DFT results

DFT-PBEsol gives monoclinic Sn₂CuAs₃ (space group Cc, No. 9) ([100], [010] shear strain component = +4.5%) a total energy per atom referenced to zero strain of 4.847 meV per atom and a shear stress σ_s of 1.331 GPa.

MACE-MPA-0+D3(BJ) (machine-learned potential) predicts that rhombohedral Cu₂TeBr₆ (space group R3̄, No. 148) has a modulus of rigidity (Hill average) of 8.27 GPa, an aggregate Young's modulus Y (VRH) of 21.58 GPa, an elastic stiffness coefficient c11 of 42.73 GPa, an elastic stiffness coefficient c12 of 16.31 GPa, an elastic stiffness coefficient c13 of 7.98 GPa and an elastic stiffness coefficient c33 of 25.11 GPa.

DFT-r2SCAN gives trigonal Bi₂MnSr₃O₉ (space group P3̄m1, No. 164) a density of 6.915 g/cm3, an avg. NN distance r_NN of 2.181 Å, a cell length a of 5.823 Å, a c-axis lattice parameter of 7.196 Å and a ⟨d_NN⟩ (Sr site, 12-fold coordination) of 2.922 Å.

SevenNet-0 (machine-learned potential) predicts that Hf3Nb2C3N2 (space group I4/mmm) has a modulus of rigidity (Hill average) of 133.8 GPa, an aggregate Young's modulus Y (VRH) of 344.9 GPa, an elastic stiffness coefficient c11 of 449.6 GPa, an elastic stiffness coefficient c12 of 237.9 GPa, an elastic stiffness coefficient c13 of 138.3 GPa and an elastic stiffness coefficient c33 of 526.7 GPa.

DFT-PBEsol predicts that monoclinic Al₂K₂Se₃S (space group Pm, No. 6) (in the unit cell of Rb₂Al₂Se₃S) has an avg. NN distance r_NN of 2.581 Å and a ⟨d_NN⟩ (K site, 12-fold coordination) of 3.828 Å.

DFT (LDA) gives trigonal Co₂Ir (space group P3̄m1, No. 164) (ε_biax = +0.8% in the (0001) plane) an average DOS within approximately ±0.4 eV of the Fermi level of 1.334 states/eV per atom and a largest local magnetic moment (spin contribution) of 1.483 Bohr magnetons.

rSCAN gives tetragonal PtCo₂V₃ (space group P4/mmm, No. 123) a mean atomic volume of 12.3 Å3/atom.

PET-OMat-S (machine-learned potential) gives skutterudite Ru₄LaSb₁₂ an enthalpy of formation of -0.34 eV/atom.

AM05 predicts that monoclinic Cd₆S₂SeTe₃ (space group Cm, No. 8) has a mean atomic volume of 30.6 Å3/atom.

DFT-HSE06 predicts that monoclinic GaAl₃O₄ (space group C2, No. 5) (ε_biax = +1% in the (001) plane) has a calculated E_gap of 3.33 eV.

DFT-r2SCAN gives orthorhombic SnScCl₅ (space group Immm, No. 71) a density of 2.654 g/cm3, an avg. NN distance r_NN of 2.517 Å, a cell length a of 4.931 Å, a lattice parameter b of 8.318 Å, a c-axis lattice parameter of 10.40 Å and an avg. 1NN shell distance (Cl site) of 2.481 Å.

HSE12s predicts that Pb3Mg3Se2Te4 (space group Cm) has a calculated E_gap of 1.69 eV.

DFT-HSE06 predicts that rhombohedral LiK₄RbAs₂ (space group R3̄m, No. 166) has a mean atomic volume of 33.3 Å3/atom.

rev-vdW-DF2 gives MnFe3PdNi3 (space group Imm2) a magnetization M of 1.58 Bohr magnetons per atom.

MACE-MPA-0 (machine-learned potential) predicts that orthorhombic RuNb₁₁ (space group Immm, No. 71) (remark: without LO-TO splitting) has a highest-frequency Γ mode without LO–TO splitting of 225 cm-1.

r2SCAN+rVV10 predicts that trigonal MoMn₂S₂Se₄ (space group P3m1, No. 156) has a magnetization M of 0.67 Bohr magnetons per atom.

N12 gives Cd4MnS4Se (space group I-4) (spins alternating (110) planes) a largest local magnetic moment (spin contribution) of 4.184 Bohr magnetons.

DFT-HSE06 predicts that triclinic ZnHgSeTe (space group P1, No. 1) (P1 configuration, 58% heteroatomic pairs) has a relative energy vs. Cc ordering of 7.845 meV per atom.

DFT (LDA) gives orthorhombic NiLa₂S₄ (space group Fmmm, No. 69) (remark: doubtful: it includes the strain energy of another functional's geometry) an enthalpy of formation of -1.73 eV/atom.

MEAM (force field) predicts that tetragonal NiFe₃Mn₄ (space group I4/mmm, No. 139) has a bulk modulus K of 155 GPa.

PET-OMat-S (machine-learned potential) gives cubic Pd₃Mo (space group Pm3̄m, No. 221) a mean atomic volume of 15.3 Å3/atom.

DFT (LDA) predicts that ZrAgZn (space group P-62m) (+3.6% shear strain between [0001] and [1-100]) has an average DOS within approximately ±0.2 eV of the Fermi level of 0.820 states/eV per atom.

DFT-r2SCAN gives Nb3VAs4Te4 (space group C2) (at 6 GPa) a calculated E_gap of 0.00 eV.

PET-OMAD-S (machine-learned potential) gives monoclinic ZnMgSeTe (space group Cc, No. 9) (remark: without LO-TO splitting) a highest-frequency Γ mode without LO–TO splitting of 281 cm-1.